crystal	symmetry	case	method	shortest Rh–As separation, defect charge +2 [Å]	Rh displacement from the ideal lattice site, charge state +2 [Å]	shortest Rh–As separation, defect charge +1 [Å]	Rh displacement from the ideal lattice site, charge state +1 [Å]	shortest Rh–As separation, defect charge 0 [Å]	Rh displacement from the ideal lattice site, charge state 0 [Å]
luzonite Ga3AlAs4	P-43m	Rh on Ga's site, an ordered alloy	DD-RSH-CAM	2.36	0.02	2.37	0.10	2.41	0.01